First-principles data

With r2SCAN+D3(BJ)-ATM, we obtain for the lutetium zinc indium oxide LuZn3InO6 in #160 an ε∞ (isotropic average) of 4.272 and a directionally averaged long-wavelength refractive index of 2.067.
Calculations on Cd2MgZn3S2Se4 in #1 with PBEsol (remark: doubtful) yield an ε∞ (isotropic average) of 6.585 and a directionally averaged long-wavelength refractive index of 2.566.
With PBEsol, we obtain for CaBi2SO3 in #8 an ε∞ (isotropic average) of 5.471 and a directionally averaged long-wavelength refractive index of 2.339.
With PBEsol, we obtain for Mg4TaNbN6 in Cm an ε∞ (isotropic average) of 5.531 and a directionally averaged long-wavelength refractive index of 2.352.
With PBEsol, we obtain for Cd2Zn2S3Se in #35 (+3.6% strain along the [010] axis, no transverse cell relaxation) (remark: doubtful) an ε∞ (isotropic average) of 6.733 and a directionally averaged long-wavelength refractive index of 2.595.
Calculations on KNaSe6At2 in #146 with r2SCAN yield an ε∞ (isotropic average) of 6.566 and a directionally averaged long-wavelength refractive index of 2.562.
With PBEsol, we obtain for SrAg2Te2 in P-3m1 (remark: doubtful) an ε∞ (isotropic average) of 9.876 and a directionally averaged long-wavelength refractive index of 3.143.
Calculations on ZnAlBO4 in #82 (at a pressure of 12 GPa) with r2SCAN+D3(BJ)-ATM yield an ε∞ (isotropic average) of 2.982, a directionally averaged long-wavelength refractive index of 1.727 and an optical birefringence (extraordinary minus ordinary) of -0.004.